First-principles data

At the PBEsol level, Hf₃Rh₂CuGaAl₂ (Amm2) shows a N(E) within ~0.2 eV of E_F of 0.272 states/eV per atom, a G_H of 76.09 GPa, a modulus of elasticity (Hill average) of 197.1 GPa, a Poisson's ratio (Voigt–Reuss–Hill average) of 0.295, a longitudinal sound velocity v_l (polycrystalline) of 4.979 km s⁻¹ and a transverse acoustic velocity v_T in polycrystalline form of 2.686 km s⁻¹.

According to GAM, the (001) face of PuSi (plutonium monosilicide) (Pnma) (5.6 Å thin film) has a N(E) within ~0.2 eV of E_F of 2.982 states/eV per atom, a spin polarization near the Fermi level of 86.07 % and a highest spin moment of any atom of 5.699 μB.

At the vdW-DF level, the LaScRhSi₂(100) surface (I-4m2) (8.3 Å thin film) shows a N(E) within ~0.2 eV of E_F of 0.750 states/eV per atom.

According to LDA, the Ta₅W(010) surface (Cmmm) (20.8 Å thin film) has a N(E) within ~0.2 eV of E_F of 1.160 states/eV per atom.